First-principles data

Al2GaBNAs3 (space group Amm2, orthorhombic) (on the lattice of Al2GaBNP3) was studied in GGA-PBEsol, where its computed band gap equals 0.00 eV.
Within r²SCAN, HfVN2 (space group P3m1) is found to have a computed band gap of 0.00 eV.
Within r²SCAN, CaCdCoAs2 (space group I-4m2, tetragonal) is found to have a computed band gap of 0.00 eV.
InGaNAs (space group P3m1, trigonal) (+0.8% biaxial strain in the (0001) plane) was studied in GGA-PBEsol, where its computed band gap equals 0.00 eV.
weberite-type Y3TaO7 (space group C2221, orthorhombic) (+1% uniaxial strain along [010]) was studied in HSE06@PBE, where its computed band gap equals 5.45 eV.
PbCdSSe (space group P-6m2, hexagonal) (at 6 GPa) was studied in HSE, where its computed band gap equals 0.00 eV.
LuAlO3 (space group Cm) was studied in mBJ, where its computed band gap equals 5.63 eV.
Within GW (G₀W₀@LDA), cubic perovskite CsHgF3 is found to have a computed band gap of 2.61 eV.